- NH₂NH on Ru(10-15) with 2.2 TMM nm⁻² preadsorbed, 1.35 nm² cell, tmm: trimethylenemethane: optB88-vdW//rev-vdW-DF2 (remark: the same calculation in rev-vdW-DF2 missed its lab check on clean surfaces; the layer rearranges into a lower form than its reference; the search may have missed a lower arrangement of the layer) formation energy relative to NH₃(g) and H₂(g) 0.24 eV, change in E_ads with respect to the pristine surface (positive = less strongly bound) 0.26 eV